Task: estimate the r2SCAN result for a (100)-oriented surface of Zn2NI in Pnma (9.5 Å thick).
Answer: surface energy 0.61 J/m2

Q: What does PET-OMat-S (machine-learned potential) give for a (111)-oriented surface of Pd2P in Fm-3m (13.0 Å thick)?
A: The surface energy is 0.59 J/m2.